Simulation summary

LAK + Landauer transport run on B at the Σ11 (113)[1-10] symmetric tilt grain boundary in fcc Ir, interstitial, 1.17 solute atoms per nm² (remark: the same calculation in r2SCAN missed its lab check on pure metals' clean boundaries; may not be converged) finished: solute-induced increase in specific grain boundary resistance = -0.001 fΩ m², resistance–area product (RA) = 0.298 fΩ m², electron reflection coefficient R (mean) = 37.4 %, ballistic Landauer conductance per unit area = 1.255 ×10¹⁵ S/m²
HISS + transition-state theory with r2SCAN prefactors run on V_O in a-In-Ga-Zn-O (In:Ga:Zn = 3:1:2), 168-atom sample no. 4 (remark: a learned potential made the glass; not checked against measurements; corrected for the glass's own relaxation) finished: log10 D (cm²/s) at 100 °C, q = +2 = -27.6, log10 D (cm²/s) at 200 °C, q = +2 = -21.9, log10 D (cm²/s) at 300 °C, q = +2 = -18.1, log10 D (cm²/s) at 400 °C, q = +2 = -15.5
r2SCAN with semicore states run on amorphous mixed oxide of indium, gallium and zinc in the atomic proportions 10:1:1, O atom (bonded to 3 In at 2.06 to 2.18 Å) (the lower in coupling of 2 such), defect-free, quenched sample 1 (remark: such values missed their lab check; a learned potential made the glass) finished: ¹⁷O quadrupolar coupling constant C_Q = -3.97 MHz
r2SCAN with HSE06 band edges run on monoclinic Ga2O3, niobium on the gallium site (NbGa), on the 4i site with 6 O neighbours at a mean 2.00 Å (remark: a lower state may be missing) finished: zero-phonon line for hole capture in charge state +1 = 3.14 eV, structural relaxation energy after a defect of charge +1 captures a hole = 1.06 eV, average phonon energy for hole capture in charge state +1 = 75 meV, lower bound on the Huang–Rhys factor S for hole capture in charge state +1 = 14.1, classical NMP hole-capture barrier (initial charge state +1) = 1.02 eV, PL FWHM (300 K, hole capture, initial charge +1) = 0.70 eV
r2SCAN+rVV10 run on CF3 adsorbed on bare RuAl(110), coverage 1.00 per nm², intact (remark: at best metastable, as a reacted form is lower in r2SCAN+rVV10) finished: Q_Bader(adsorbate), net = -0.53 e, ΔWF on adsorption = 0.45 eV, adsorbate magnetic moment, Hirshfeld spin analysis, magnitude = 0.00 μB
HSE06-D3(BJ)//r2SCAN+rVV10 run on fluorinated α-Al2O3(0001) with 15.3×10¹⁴ F/cm², reaction Al* + 3 F* + HI(g) → Al vacancy + AlF2I(g) + HF(g) at a top Al atom (originally bonded to 3 O and 3 F), 1.37 nm² cell (remark: r2SCAN+rVV10 missed its lab check on which materials etch) finished: overall reaction energy per removed atom = 4.82 eV
rev-vdW-DF2 run on BH2OC(CF3)(CHC(CF3)(O)) adsorbed on the Rh(111) surface (remark: this method missed its lab check on binding energies; a bond is so stretched that an adsorbate may be little more than its pieces; some starts fell apart, so it may be short-lived) finished: Gibbs free energy change on adsorption (harmonic) at 200 °C and 10 Pa = -1.10 eV, Gibbs free energy change on adsorption (harmonic) at 300 °C and 10 Pa = -0.80 eV, Gibbs free energy change on adsorption (harmonic) at 400 °C and 10 Pa = -0.51 eV
r2SCAN+rVV10 on rescaled rev-vdW-DF2 geometries run on substitutional Ag at the Ir site 3.5 Å below the Si-terminated IrSi(011) surface, axes b < a < c (remark: the same calculation in rev-vdW-DF2 missed its lab check on pure metals) finished: substitution energy of Ag for Ir relative to bulk Ag and bulk Ir = 1.50 eV
B2GP-PLYP-D3(BJ)//ωB97X-D3(BJ) run on gas-phase dissociative electron attachment e⁻ + BH(OMe)2 → BH(OMe)⁻ + OCH3 (remark: not checked against measurements) finished: 0 K thermochemical threshold energy = 5.80 eV
HSE06 (partly with r2SCAN force constants) + T-matrix and Boltzmann transport run on Si-I, interstitial hydrogen (H_i), charge -1, no free-carrier scattering (remark: the same calculation in r2SCAN missed its lab check on dopants that give free carriers; from a small supercell, whose images affect the defect strongly) finished: defect concentration at which κ_latt(300 K) is 10% below its defect-free value = 2.3e+19 per cm³, defect concentration at which κ_latt(300 K) is 50% below its defect-free value = 5.9e+20 per cm³
r2SCAN-D4//PBE0-D3(BJ) run on gaseous TaH (remark: spin-orbit coupling is treated only roughly; a ground state's spin is unsure) finished: energy of the quintet relative to the triplet = -12.3 kJ/mol, E(BS singlet) − E(triplet) = 16.1 kJ/mol
PBEsol run on Ru (space group P63/mmc), adsorbed atomic O on the (0001) surface, unreconstructed, with the B step (close-packed, with a triangular microfacet), on the vicinal (01-19) surface with terraces 10.5 Å wide on average, between A and B steps in turn, one O per 8.1 Å of step, with O at the step, in an fcc hollow, bonded to 2 Ru of the step's edge and 1 Ru of the terrace finished: vertical position with respect to the bulk-terminated step edge (positive upward) = 1.31 Å, signed horizontal distance from the ideal, unrelaxed step edge (downhill positive) = -0.74 Å, minimum O-Ru distance = 2.01 Å
rev-vdW-DF2 on r2SCAN+rVV10 geometries run on Si22C22O33H66 model of organosilicate glass (SiCOH) with a methyl-to-silicon ratio of 1, one Ar atom, at one cell's bottleneck, centred 1.66 Å from the nearest atom of the undisturbed glass, closest contact Ar to H 2.53 Å (remark: not checked against measurements; the glass is a bond-switching model; the gas only turns or shifts at the saddle; one of the path's saddles is unconfirmed, so the barrier may be too low) finished: overall permeation barrier along the optimal minimum-energy path (MEP) through the glass, referenced to the isolated gas species = 0.31 eV, migration barrier from the lowest-energy site to the highest saddle point on the most favorable path through the glass = 0.46 eV
harmonic transition-state theory on r2SCAN+rVV10//rev-vdW-DF2 run on the reaction Ta(N(CH3)2)4(NH)* → Ta(N(CH3)2)3(NH)* + N(CH3)2* on N-terminated ε-TaN(10-11) (remark: the same calculation in rev-vdW-DF2 missed its lab check on barriers; no saddle, as the path falls straight to the products) finished: log10(kf/s⁻¹) at 200 °C = 9.4, log10(kf/s⁻¹) at 300 °C = 10.0, log10(kf/s⁻¹) at 400 °C = 10.5, common logarithm of the rate constant of the back reaction in s⁻¹ per site, at 300 °C and unit coverages = -9.2
RPBE + defect scattering theory run on NbSi2 (space group #180), silicon vacancy defect (VSi) (remark: not checked against measurements) finished: isotropic average of the dilute-limit defect resistivity per at.% = 50.4 μΩ cm per at.%
ωB97M-V//r2SCAN+rVV10 run on Si(001)-(2×1) with all other surface sites capped by H, reaction SiH2(g) → SiH2* (addition to dangling bonds; the Si atom bridges the two sites) at the two atoms of one dimer (bare Ge and bare Ge), 2.36 nm² cell (remark: not checked against measurements; a structure isn't fully relaxed; other bonds change too; the product isn't quite the equation's) finished: product energy referenced to the separated reactants = -2.39 eV